| Formula | Symmetry | Case | Method | Lowest optical-branch frequency at the BZ center (negative for an imaginary mode) [cm^-1] |
|---|---|---|---|---|
| ruthenium nickel chloride (RuNiCl6) | - | sheet, biaxial in-plane strain ε = -1% | MACE-MPA-0 (machine-learned potential) | 102.1 |
| monoclinic intermetallic Ir2Co5Ni | C2/m | - | MACE-MPA-0 (machine-learned potential) | 88.24 |